First-principles data

gahnite (ZnAl2O4), +1.5% biaxial strain in the (001) plane
functional: revPBE
mh* (harmonic average over directions): 0.896 m_0
E(ε) − E(0): 3.265 meV/atom
mean biaxial stress (tension positive): 3.466 GPa

ZnSiO3 (C2/m, monoclinic)
functional: DFT (PBEsol)
remark: doubtful
mh* (harmonic average over directions): 1.174 m_0

Sn2BiNbO6 (Amm2, orthorhombic)
functional: r2SCAN meta-GGA
remark: doubtful
mh* (harmonic average over directions): 0.819 m_0

ordered W0.5Mo0.5SSe (P3m1, trigonal), -0.5% biaxial strain in the (0001) plane
functional: GFN1-xTB (tight binding)
mh* (harmonic average over directions): 0.681 m_0
E(ε) − E(0): 0.525 meV/atom
mean biaxial stress (tension positive): -0.957 GPa

Cd3SSe2 (Cm, monoclinic), -1% uniaxial strain along [001]
functional: vdW-DF-C09
mh* (harmonic average over directions): 0.260 m_0

ordered PbZr0.5Hf0.5O3 (Pm, monoclinic)
functional: DFT (PBEsol)
mh* (harmonic average over directions): 0.567 m_0
ΔE (vs. Pmm2 phase): -5.41 meV/atom

Sr2GaSbO6 (P4/mcc, tetragonal)
functional: DFT (PBEsol)
remark: doubtful
mh* (harmonic average over directions): 1.484 m_0

Hf3SnO8 (Amm2, orthorhombic)
functional: DFT (PBEsol)
mh* (harmonic average over directions): 1.458 m_0

HfTiSnSiO8 (I-4m2), at 4 GPa
functional: r2SCAN meta-GGA
mh* (harmonic average over directions): 1.477 m_0

ordered CdSe0.5S0.5 (P-4m2, tetragonal), +1% uniaxial strain along [100]
functional: DFT (PBE)
mh* (harmonic average over directions): 0.222 m_0

K3SbNb2O9 (P4/mmm, tetragonal)
functional: DFT (PBE)
mh* (harmonic average over directions): 1.473 m_0

GeBi2Sb2S7 (P3m1, trigonal)
functional: r2SCAN meta-GGA
mh* (harmonic average over directions): 0.361 m_0

ordered GaP0.25As0.75 (P3m1, trigonal), at 6 GPa
functional: PW91
mh* (harmonic average over directions): 0.150 m_0

Sb2Se2Te, 2D sheet, -1.6% biaxial strain in its plane
functional: GLLB-SC
mh* (harmonic average over directions): 0.243 m_0

MgPb3O4 (I4mm, tetragonal)
functional: r2SCAN meta-GGA
remark: doubtful
mh* (harmonic average over directions): 3.040 m_0

NaLaZr2O6 (Amm2, orthorhombic)
functional: DFT (PBEsol)
mh* (harmonic average over directions): 1.458 m_0